Relaxed structures from a DFT study of these cases:
- an O vacancy with added NH near the interface of monoclinic HfO2(001) on amorphous SiO2
- an O vacancy near the interface of monoclinic HfO2(001) on amorphous SiO2

They can include metastable forms and reference structures, such as a clean host or a free molecule. Learned potentials proposed many of the starting structures, and made any amorphous part.

A periodic cell (HHf50NO177Si39, charge -1, net moment 1 μB), relaxed in r2SCAN:
268
Lattice="11.4649 0 0 0.1224 11.5557 0 0 0 26.6217" pbc="T T T"
O 10.492 1.846 0.111
O 0.526 4.091 0.058
O 2.877 8.651 0.09
O 7.937 8.844 0.113
O 3.444 11.328 0.079
O 1.163 6.742 0.2
O 6.163 4.171 0.297
O 2.771 2.306 0.502
O 9.646 5.314 0.533
O 0.585 9.325 0.511
O 7.447 0.266 0.622
Hf 5.671 11.416 0.706
O 5.456 7.027 0.757
Hf 3.546 6.794 0.968
Hf 9.995 9.029 0.987
Hf 0.779 2.247 1.232
Hf 7.764 4.503 1.248
Hf 9.119 0.796 1.409
Hf 4.735 3.205 1.385
Hf 0.139 5.597 1.594
Hf 2.41 10.111 1.551
O 3.622 4.909 1.746
Hf 6.829 7.991 1.687
O 1.197 0.329 1.773
O 8.32 2.701 1.807
O 5.874 9.738 1.891
O 10.64 7.369 2.004
O 5.481 1.46 2.354
O 10.137 10.701 2.399
O 0.922 3.788 2.547
O 7.758 6.176 2.469
O 3.301 8.373 2.564
O 10.823 1.76 2.749
O 8.623 8.68 2.724
O 6.303 4.033 2.822
O 1.699 6.29 2.811
O 3.879 10.986 2.751
O 3.552 2.868 3.221
O 10.341 5.133 3.238
O 8.147 0.573 3.282
O 1.258 9.752 3.268
O 5.896 7.593 3.497
Hf 0.228 0.021 3.665
Hf 7.161 2.316 3.697
Hf 2.636 4.636 3.706
Hf 9.507 6.989 3.726
Hf 4.851 9.37 3.748
Hf 3.989 1.071 4.027
Hf 1.789 7.951 4.139
Hf 8.683 10.316 4.106
Hf 10.877 3.371 4.171
Hf 6.333 5.703 4.189
O 1.954 0.793 4.409
O 8.873 3.053 4.508
O 4.337 5.406 4.473
O 6.671 10.038 4.455
O 11.245 7.569 4.566
O 5.879 1.336 5.021
O 10.566 10.572 5.044
O 1.332 3.657 5.1
O 8.243 5.948 5.123
O 3.666 8.27 5.153
O 11.176 1.49 5.346
O 4.388 10.749 5.327
O 6.623 3.802 5.385
O 2.082 6.102 5.413
O 8.971 8.409 5.372
O 3.611 2.072 5.886
O 1.38 9.004 5.912
O 8.298 11.325 5.916
O 10.52 4.403 5.967
O 5.975 6.613 6.053
Hf 1.615 1.756 6.299
Hf 6.296 10.973 6.299
Hf 8.499 4.073 6.364
Hf 3.942 6.382 6.393
Hf 10.87 8.636 6.355
Hf 9.921 0.432 6.722
Hf 5.331 2.769 6.72
Hf 3.133 9.674 6.749
Hf 0.801 5.082 6.803
Hf 7.719 7.366 6.81
O 9.004 2.259 7.134
O 4.39 4.557 7.132
O 6.753 9.149 7.111
O 2.188 11.483 7.067
O 11.353 6.877 7.242
O 6.231 1.067 7.634
O 10.907 10.294 7.642
O 1.674 3.366 7.706
O 8.607 5.664 7.781
O 4.026 7.986 7.756
O 4.802 10.537 7.894
O 0.125 1.298 7.966
O 7.039 3.64 7.994
O 2.473 5.939 8.042
O 9.38 8.203 8.023
O 8.835 0.091 8.503
O 4.275 2.448 8.518
O 2.017 9.321 8.494
O 11.188 4.718 8.634
O 6.691 7.047 8.678
Hf 7.931 1.891 8.916
Hf 1.118 11.13 8.901
Hf 3.352 4.234 8.983
Hf 5.693 8.829 8.977
Hf 10.267 6.534 9.087
Hf 4.735 0.602 9.268
Hf 0.185 2.901 9.39
Hf 9.403 9.845 9.365
Hf 7.136 5.226 9.453
Hf 2.523 7.608 9.48
O 2.728 0.209 9.747
O 7.432 9.503 9.74
O 5.132 4.907 9.843
O 9.663 2.426 9.886
O 0.579 7.103 9.934
O 6.601 0.887 10.212
O 11.3 10.129 10.202
O 2.05 3.177 10.296
O 9.009 5.39 10.421
O 4.438 7.708 10.351
O 5.122 10.363 10.428
O 7.366 3.321 10.539
O 0.499 1.002 10.582
O 2.867 5.6 10.64
O 9.759 7.917 10.698
O 4.32 1.647 11.039
O 2.183 8.905 11.143
O 8.996 10.971 11.095
O 11.274 3.863 11.27
O 6.755 6.162 11.502
Hf 2.378 1.203 11.56
Hf 9.23 3.619 11.608
Hf 4.752 5.927 11.636
Hf 7.082 10.362 11.647
Hf 0.173 8.282 11.705
Hf 6.14 2.187 11.792
Hf 10.751 11.541 11.826
Hf 4.093 9.408 11.902
Hf 1.575 4.601 12.013
Hf 8.488 7.015 12.389
O 5.04 3.909 12.451
O 1.501 6.886 12.548
O 7.867 8.812 12.492
O 10.997 9.841 12.709
O 7.225 0.659 12.788
O 9.661 1.63 12.828
O 2.555 2.909 12.813
N 3.402 11.3 12.774
O 7.635 3.059 13.043
O 4.061 7.647 13.008
O 9.409 4.912 13.114
O 5.605 10.361 13.139
O 0.728 0.591 13.169
O 10.533 7.063 13.182
O 3.288 5.364 13.275
H 2.655 10.844 13.284
Si 4.019 3.156 13.507
O 4.823 1.688 13.553
Si 8.232 1.659 13.623
Si 2.737 6.864 13.584
O 0.536 4.789 13.676
Si 10.64 5.577 13.95
Si 4.84 11.526 14.051
O 1.526 9.805 14.3
O 8.073 6.852 14.366
Si 0.762 11.277 14.525
O 3.853 3.547 15.027
O 2.284 7.386 15.057
O 10.722 11.009 15.091
O 5.909 0.289 15.217
O 8.122 1.576 15.236
O 3.918 10.807 15.22
Si 1.522 8.735 15.541
O 10.446 5.392 15.554
O 8.858 9.097 15.57
O 1.505 0.365 15.754
Si 8.168 7.619 15.756
O 11.416 8.553 15.859
Si 10.274 9.718 15.989
Si 6.736 1.3 16.107
O 5.953 2.715 16.407
O 6.698 7.775 16.393
Si 2.846 11.011 16.374
Si 4.558 3.535 16.461
O 4.73 5.1 16.823
O 2.268 9.521 16.758
O 8.984 6.874 16.981
Si 10.227 5.854 17.081
O 3.457 2.878 17.441
O 10.238 10.226 17.508
O 7.09 0.69 17.576
O 0.097 6.599 17.622
O 3.322 0.217 17.661
O 4.503 7.659 17.655
Si 6.017 8.259 17.756
Si 4.142 6.1 17.948
O 6.229 9.842 17.852
O 2.56 5.949 18.131
O 9.987 4.675 18.216
Si 3.012 1.647 18.363
Si 6.955 11.049 18.643
O 1.435 1.707 18.692
Si 1.16 6.354 18.802
Si 10.009 10.546 19.056
O 6.608 7.65 19.158
O 4.899 5.644 19.303
O 8.403 10.667 19.305
O 10.682 0.345 19.429
O 3.921 1.756 19.683
Si 10.668 4.363 19.684
O 0.619 5.151 19.738
O 1.309 7.696 19.672
Si 0.319 1.448 19.837
O 5.898 11.396 19.821
O 10.691 9.363 19.946
O 10.943 2.809 19.99
Si 6.098 6.412 20.057
O 7.339 5.429 20.322
O 1.767 10.125 20.448
Si 0.683 8.91 20.507
Si 4.779 0.795 20.65
O 9.761 4.864 20.932
O 1.124 0.995 21.195
O 5.798 1.716 21.492
O 5.46 6.829 21.501
O 3.762 11.551 21.526
Si 8.293 5.005 21.555
Si 2.157 11.241 21.571
O 5.2 4.199 21.997
O 7.724 3.58 22.146
O 0.521 8.479 22.065
Si 6.219 2.992 22.364
Si 5.02 5.705 22.581
O 8.265 6.184 22.693
O 1.696 10.614 23.018
O 3.528 5.842 23.119
Si 0.731 9.338 23.417
O 6.044 2.461 23.893
O 5.985 5.829 23.876
Si 7.378 6.605 24.003
O 10.762 9.819 23.963
O 10.108 0.709 24.336
O 7.099 8.17 24.263
O 11.224 2.99 24.422
O 1.702 4.675 24.368
O 8.264 10.415 24.503
O 3.518 1.438 24.583
Si 3.209 5.181 24.575
O 1.332 8.412 24.596
O 10.705 5.509 24.758
Si 9.791 10.773 24.812
Si 4.798 2.432 24.902
O 4.139 3.896 24.934
Si 0.322 4.363 25.072
Si 11.082 1.614 25.211
O 8.142 6.031 25.317
Si 7.259 9.418 25.308
O 1.116 1.06 25.655
O 3.441 6.227 25.723
O 5.929 10.204 25.729
Si 9.686 6.227 25.783
Si 2.748 1.097 25.973
O 10.136 7.739 26.002
Si 1.376 8.226 26.197
O 5.212 1.837 26.369
O 9.964 10.776 26.427

A periodic cell (HHf50NO177Si39, charge -2), relaxed in r2SCAN:
268
Lattice="11.4649 0 0 0.1224 11.5557 0 0 0 26.6217" pbc="T T T"
O 10.498 1.873 0.119
O 0.549 4.11 0.062
O 2.879 8.663 0.112
O 7.942 8.855 0.118
O 3.453 11.337 0.089
O 1.148 6.765 0.188
O 6.17 4.18 0.289
O 2.774 2.315 0.513
O 9.669 5.329 0.541
O 0.59 9.35 0.525
O 7.457 0.283 0.618
Hf 5.683 11.431 0.706
O 5.438 7.031 0.81
Hf 3.522 6.804 1.018
Hf 9.999 9.05 1.001
Hf 0.784 2.262 1.247
Hf 7.767 4.523 1.243
Hf 9.125 0.816 1.42
Hf 4.747 3.217 1.392
Hf 0.146 5.615 1.602
Hf 2.419 10.128 1.575
O 3.615 4.899 1.743
Hf 6.827 8.013 1.698
O 1.205 0.348 1.783
O 8.329 2.723 1.8
O 5.868 9.76 1.888
O 10.644 7.388 2.002
O 5.488 1.469 2.347
O 10.145 10.72 2.406
O 7.764 6.194 2.461
O 0.931 3.805 2.553
O 3.311 8.398 2.58
O 8.627 8.703 2.724
O 10.826 1.776 2.754
O 6.31 4.05 2.811
O 1.73 6.32 2.784
O 3.88 11.004 2.776
O 3.577 2.889 3.248
O 10.36 5.157 3.245
O 8.156 0.597 3.283
O 1.266 9.776 3.287
O 5.929 7.633 3.522
Hf 0.23 0.043 3.685
Hf 7.164 2.336 3.701
Hf 2.639 4.652 3.713
Hf 9.514 7.014 3.735
Hf 4.86 9.395 3.772
Hf 3.99 1.086 4.052
Hf 8.689 10.339 4.122
Hf 10.882 3.386 4.184
Hf 6.345 5.722 4.189
Hf 1.793 7.968 4.157
O 1.956 0.817 4.413
O 4.342 5.455 4.434
O 6.675 10.089 4.449
O 8.876 3.068 4.503
O 11.248 7.607 4.558
O 5.889 1.361 5.025
O 1.34 3.669 5.104
O 8.252 5.972 5.115
O 10.578 10.589 5.058
O 3.669 8.297 5.154
O 11.176 1.507 5.358
O 6.628 3.825 5.37
O 2.078 6.114 5.386
O 8.973 8.44 5.365
O 4.398 10.77 5.356
O 3.619 2.048 5.922
O 1.389 8.994 5.946
O 8.308 11.343 5.927
O 10.517 4.411 5.96
O 5.977 6.611 6.053
Hf 1.615 1.761 6.324
Hf 6.305 11.007 6.32
Hf 8.5 4.079 6.371
Hf 3.94 6.397 6.376
Hf 10.865 8.664 6.373
Hf 5.343 2.795 6.729
Hf 9.929 0.449 6.763
Hf 0.8 5.08 6.811
Hf 7.716 7.396 6.808
Hf 3.129 9.7 6.775
O 9 2.274 7.147
O 4.348 4.551 7.065
O 6.737 9.175 7.082
O 2.159 11.483 7.063
O 11.333 6.877 7.211
O 6.241 1.085 7.649
O 1.686 3.364 7.707
O 4.027 7.993 7.734
O 10.909 10.306 7.663
O 8.596 5.68 7.766
O 4.813 10.564 7.948
O 0.125 1.306 7.99
O 7.032 3.661 7.972
O 2.461 5.946 8.002
O 9.373 8.229 8.019
O 8.827 0.108 8.526
O 2.07 9.37 8.548
O 4.357 2.511 8.558
O 11.177 4.708 8.613
O 6.717 7.116 8.653
Hf 7.908 1.915 8.952
Hf 3.35 4.26 8.981
Hf 5.675 8.869 8.968
Hf 1.162 11.18 8.974
Hf 10.258 6.532 9.061
Hf 4.75 0.66 9.32
Hf 0.21 2.892 9.431
Hf 7.125 5.262 9.43
Hf 9.404 9.87 9.396
Hf 2.522 7.581 9.454
O 2.771 0.373 9.664
O 5.115 5.059 9.716
O 7.389 9.569 9.754
O 9.651 2.427 9.898
O 0.553 7.091 9.882
O 11.305 10.14 10.207
O 6.621 0.906 10.267
O 2.049 3.273 10.289
O 4.466 7.808 10.309
O 9.013 5.415 10.415
O 7.341 3.393 10.521
O 0.529 1.041 10.631
O 2.859 5.672 10.603
O 5.102 10.32 10.591
O 9.741 7.926 10.677
O 4.336 1.666 11.079
O 2.118 8.7 11.129
O 9.022 10.967 11.143
O 11.252 3.879 11.259
O 6.759 6.258 11.413
Hf 4.738 6.084 11.542
H 2.207 10.786 11.525
Hf 9.208 3.643 11.573
Hf 0.144 8.22 11.697
Hf 7.072 10.442 11.666
Hf 2.494 1.077 11.782
Hf 6.071 2.293 11.89
Hf 10.829 11.519 11.867
Hf 1.57 4.58 11.996
Hf 3.738 9.675 11.995
O 5.076 4.16 12.251
Hf 8.474 7.027 12.339
O 7.832 8.823 12.383
O 1.44 6.791 12.571
O 11.067 9.795 12.729
O 7.153 0.615 12.841
O 2.631 3.008 12.842
O 9.684 1.494 12.889
O 3.937 7.74 12.938
O 7.739 3.014 13.011
O 9.36 4.933 13.095
N 3.648 11.442 13.128
O 0.804 0.568 13.225
O 3.332 5.381 13.206
O 10.509 7.044 13.157
O 5.627 9.971 13.209
Si 4.085 3.539 13.486
Si 8.235 1.585 13.607
O 5.035 2.218 13.601
Si 2.717 6.851 13.55
O 0.486 4.713 13.658
Si 10.62 5.551 13.917
Si 4.858 10.996 14.238
O 8.036 6.913 14.322
O 1.665 9.613 14.257
Si 1.007 11.14 14.489
O 3.974 3.97 15.041
O 2.283 7.214 15.072
O 5.747 0.276 15.202
O 8.056 1.476 15.215
O 10.975 10.937 15.154
O 10.42 5.398 15.529
Si 1.507 8.564 15.514
O 8.885 9.155 15.5
O 4.139 10.147 15.47
O 1.842 0.153 15.685
Si 8.167 7.684 15.703
O 11.381 8.405 15.732
Si 10.352 9.659 15.94
Si 6.664 1.253 16.061
O 5.934 2.662 16.397
Si 4.536 3.474 16.444
O 6.708 7.847 16.37
Si 2.974 10.668 16.443
O 2.134 9.308 16.824
O 8.979 6.932 16.931
Si 10.197 5.884 17.041
O 3.372 2.575 17.132
O 4.775 4.862 17.232
O 7.028 0.605 17.512
O 10.297 10.066 17.495
O 11.53 6.608 17.62
O 4.504 7.537 17.615
Si 5.978 8.219 17.737
O 3.485 11.499 17.734
O 6.093 9.807 17.901
Si 4.1 6.033 18.09
Si 2.988 1.456 18.211
O 9.927 4.7 18.169
O 2.508 5.902 18.152
O 1.412 1.528 18.567
Si 6.906 11.003 18.615
Si 1.111 6.337 18.806
Si 9.984 10.463 19.008
O 6.589 7.63 19.145
O 8.371 10.579 19.214
O 10.616 0.291 19.363
O 3.904 1.74 19.514
Si 10.613 4.331 19.617
O 4.727 5.808 19.563
Si 0.282 1.384 19.718
O 0.548 5.135 19.729
O 1.275 7.662 19.699
O 10.933 2.769 19.822
O 5.929 11.432 19.836
O 10.646 9.327 19.975
Si 6.067 6.48 20.145
O 7.283 5.443 20.339
O 1.728 10.104 20.419
Si 0.65 8.887 20.515
Si 4.732 0.834 20.561
O 9.703 4.77 20.887
O 1.064 0.985 21.109
O 3.587 0.036 21.433
O 5.671 1.809 21.429
Si 8.256 4.975 21.541
Si 2.114 11.253 21.509
O 5.57 6.933 21.635
O 5.184 4.284 22.035
O 7.678 3.555 22.123
O 0.515 8.482 22.084
Si 6.154 3.024 22.346
Si 5.046 5.78 22.652
O 8.272 6.136 22.703
O 1.682 10.647 22.975
O 3.549 5.933 23.17
Si 0.734 9.37 23.416
O 6.002 2.449 23.859
O 6.004 5.837 23.955
Si 7.407 6.603 24.019
O 10.767 9.852 23.962
O 10.108 0.738 24.347
O 7.147 8.176 24.258
O 11.249 3.006 24.429
O 1.711 4.709 24.358
O 8.272 10.435 24.508
O 3.498 1.45 24.59
Si 3.214 5.215 24.598
O 1.35 8.469 24.606
O 10.72 5.527 24.764
Si 9.796 10.798 24.82
Si 4.78 2.442 24.897
O 4.135 3.913 24.92
Si 0.341 4.383 25.079
Si 11.09 1.634 25.223
O 8.169 6.04 25.335
Si 7.274 9.426 25.309
O 1.115 1.061 25.668
O 5.94 10.208 25.724
O 3.439 6.231 25.77
Si 9.712 6.249 25.798
Si 2.746 1.104 25.989
O 10.147 7.766 26
Si 1.379 8.255 26.207
O 5.211 1.852 26.359
O 9.972 10.796 26.433

A periodic cell (HHf50NO177Si39, charge +2), relaxed in r2SCAN:
268
Lattice="11.4649 0 0 0.1224 11.5557 0 0 0 26.6217" pbc="T T T"
O 0.55 4.066 0.048
O 10.498 1.828 0.104
O 2.893 8.625 0.09
O 7.949 8.841 0.119
O 3.452 11.302 0.097
O 1.181 6.721 0.196
O 6.138 4.139 0.293
O 2.795 2.274 0.53
O 9.665 5.279 0.547
O 0.604 9.299 0.511
O 7.462 0.236 0.638
Hf 5.687 11.393 0.671
O 5.469 6.977 0.786
Hf 3.551 6.758 0.941
Hf 10.01 9.006 0.97
Hf 0.79 2.218 1.212
Hf 7.756 4.482 1.211
Hf 9.138 0.774 1.396
Hf 4.726 3.174 1.38
Hf 2.415 10.083 1.543
Hf 0.147 5.569 1.569
Hf 6.838 7.984 1.666
O 1.2 0.3 1.796
O 8.309 2.679 1.8
O 3.599 4.87 1.753
O 5.846 9.711 1.883
O 10.653 7.346 2.009
O 5.484 1.44 2.375
O 10.15 10.681 2.424
O 0.93 3.757 2.547
O 7.766 6.152 2.454
O 3.299 8.348 2.568
O 10.827 1.738 2.747
O 8.628 8.663 2.727
O 6.308 4.02 2.809
O 1.688 6.269 2.815
O 3.861 10.964 2.789
O 10.358 5.107 3.248
O 8.163 0.553 3.296
O 3.566 2.841 3.282
O 1.262 9.725 3.296
O 5.924 7.581 3.512
Hf 7.148 2.28 3.657
Hf 2.622 4.602 3.685
Hf 9.514 6.957 3.694
Hf 4.846 9.335 3.729
Hf 0.348 11.544 3.658
Hf 3.977 1.031 4.041
Hf 10.877 3.331 4.143
Hf 6.343 5.679 4.136
Hf 1.775 7.914 4.115
Hf 8.691 10.295 4.096
O 1.948 0.772 4.446
O 4.339 5.399 4.446
O 6.67 10.044 4.444
O 8.863 3.037 4.498
O 11.232 7.552 4.581
O 5.875 1.302 5.043
O 1.32 3.599 5.122
O 8.234 5.916 5.113
O 10.578 10.519 5.093
O 3.655 8.221 5.151
O 11.153 1.447 5.356
O 6.599 3.767 5.372
O 2.065 6.043 5.4
O 8.952 8.378 5.38
O 4.374 10.69 5.354
O 8.305 11.283 5.946
O 3.614 1.956 6.015
O 10.504 4.368 5.969
O 1.383 8.903 5.968
O 5.978 6.561 6.057
Hf 1.596 1.675 6.323
Hf 8.49 4.045 6.311
Hf 3.955 6.338 6.311
Hf 10.861 8.621 6.344
Hf 6.299 10.973 6.259
Hf 9.944 0.397 6.736
Hf 5.345 2.75 6.703
Hf 0.774 5.033 6.749
Hf 3.118 9.627 6.727
Hf 7.713 7.346 6.757
O 8.98 2.227 7.132
O 4.324 4.496 7.108
O 6.704 9.124 7.09
O 2.072 11.343 7.052
O 11.327 6.84 7.246
O 6.215 1.036 7.662
O 1.667 3.344 7.741
O 10.917 10.251 7.74
O 8.585 5.669 7.765
O 4.026 7.912 7.752
O 4.759 10.525 7.929
O 0.105 1.271 7.978
O 7.034 3.646 7.964
O 2.446 5.899 7.996
O 9.356 8.199 8.035
O 8.829 0.086 8.533
O 11.169 4.718 8.641
O 2.063 9.235 8.612
O 4.485 2.532 8.684
O 6.667 7.058 8.694
Hf 7.904 1.881 8.878
Hf 3.328 4.161 8.947
Hf 5.686 8.826 8.889
Hf 10.217 6.509 9.03
Hf 1.187 11.032 8.996
Hf 4.703 0.594 9.246
Hf 0.139 2.874 9.341
Hf 2.497 7.401 9.321
Hf 9.411 9.844 9.344
O 2.669 0.691 9.402
Hf 7.082 5.208 9.379
O 7.426 9.54 9.719
O 5.063 5.017 9.813
O 9.599 2.464 9.881
O 0.534 7.209 9.929
O 6.589 0.874 10.261
O 2.014 3.115 10.345
O 8.92 5.389 10.383
O 4.262 7.851 10.415
O 11.233 10.086 10.357
O 7.27 3.338 10.518
O 5.204 10.252 10.458
O 0.352 1.045 10.561
O 2.781 5.563 10.587
O 9.644 7.884 10.743
N 2.377 10.551 11.037
O 8.962 11.051 11.111
O 4.284 1.355 11.202
O 11.227 3.873 11.26
Hf 2.261 1.217 11.415
Hf 9.174 3.693 11.55
Hf 7.069 10.509 11.548
Hf 4.675 5.91 11.628
O 6.657 6.175 11.569
Hf 11.488 8.226 11.698
O 1.893 9.28 11.676
Hf 10.579 0.079 11.845
Hf 6.107 2.203 11.78
Hf 3.943 9.455 11.828
Hf 1.529 4.563 12.014
O 4.926 3.86 12.398
O 1.48 6.941 12.435
Hf 8.345 7.058 12.394
O 7.517 8.843 12.416
O 2.507 2.836 12.842
O 10.641 9.794 12.812
O 7.175 0.659 12.9
O 9.649 1.619 12.883
O 7.614 3.061 13.004
O 3.993 7.696 12.963
O 5.262 10.627 12.994
O 0.825 0.53 13.097
O 9.339 4.998 13.062
O 3.223 5.396 13.239
O 10.481 7.135 13.217
Si 3.955 3.137 13.535
Si 2.672 6.907 13.541
H 10.025 9.594 13.532
O 4.847 1.699 13.633
O 0.477 4.869 13.634
Si 8.218 1.703 13.668
Si 10.564 5.62 13.95
Si 5.023 0.14 14.229
O 1.56 9.862 14.278
O 8.073 6.963 14.365
Si 0.844 11.329 14.529
O 3.791 11.268 14.944
O 3.835 3.577 15.037
O 2.232 7.429 15.008
O 10.774 11.083 15.044
O 8.135 1.678 15.28
O 6.108 0.183 15.401
O 9.06 9.143 15.431
O 10.369 5.38 15.535
Si 1.643 8.842 15.557
O 1.46 0.435 15.814
Si 8.276 7.72 15.763
O 0.124 8.783 16.09
Si 10.363 9.859 16.069
Si 6.832 1.365 16.256
Si 2.926 11.199 16.311
O 5.911 2.7 16.394
O 6.835 7.945 16.415
Si 4.555 3.603 16.481
O 2.595 9.629 16.618
O 4.792 5.169 16.764
O 9.119 7 16.965
Si 10.29 5.888 17.078
O 3.494 0.383 17.543
O 3.47 3.015 17.508
O 0.237 6.554 17.496
O 10.098 10.432 17.52
O 4.627 7.715 17.636
O 7.164 0.796 17.721
Si 6.124 8.341 17.802
Si 4.25 6.161 17.937
O 6.32 9.93 17.891
O 2.672 6.024 18.14
O 10.017 4.764 18.244
Si 3.086 1.725 18.392
O 1.513 1.648 18.703
Si 1.241 6.412 18.756
Si 6.998 11.11 18.763
Si 10.018 10.645 19.121
O 5.043 5.666 19.25
O 6.704 7.707 19.187
O 8.428 10.744 19.448
O 10.711 0.424 19.479
O 1.34 7.797 19.563
O 3.99 1.79 19.706
Si 10.736 4.44 19.704
O 0.671 5.256 19.726
Si 0.384 1.498 19.867
O 10.738 9.416 19.891
O 5.887 11.393 19.888
O 11.062 2.89 19.951
Si 6.193 6.446 20.07
O 7.436 5.476 20.349
Si 0.727 8.965 20.474
O 1.797 10.194 20.451
Si 4.802 0.828 20.716
O 9.838 4.885 20.973
O 1.159 1.054 21.238
O 5.857 1.725 21.527
O 5.496 6.836 21.491
O 3.65 0.053 21.583
Si 8.365 5.019 21.592
Si 2.172 11.285 21.609
O 5.254 4.205 21.98
O 0.557 8.498 22.022
O 7.781 3.594 22.166
Si 6.275 3.012 22.386
Si 5.052 5.706 22.565
O 8.322 6.178 22.749
O 1.694 10.626 23.034
O 3.554 5.824 23.097
Si 0.746 9.327 23.401
O 6.077 2.486 23.917
O 6.001 5.82 23.874
Si 7.395 6.583 24.03
O 10.77 9.776 23.963
O 10.147 0.678 24.329
O 7.126 8.15 24.279
O 11.255 2.967 24.41
O 1.704 4.697 24.352
Si 3.223 5.167 24.548
O 8.281 10.412 24.509
O 3.541 1.41 24.59
O 1.347 8.394 24.582
O 10.694 5.475 24.762
Si 9.814 10.749 24.805
Si 4.814 2.421 24.899
O 4.125 3.87 24.936
Si 0.337 4.347 25.057
Si 11.102 1.598 25.202
Si 7.28 9.406 25.298
O 8.126 6.002 25.37
O 1.135 1.062 25.693
O 3.468 6.209 25.706
O 5.943 10.186 25.72
Si 9.686 6.192 25.792
Si 2.773 1.076 25.979
O 10.14 7.704 26.018
Si 1.394 8.204 26.179
O 5.219 1.808 26.373
O 9.983 10.757 26.431
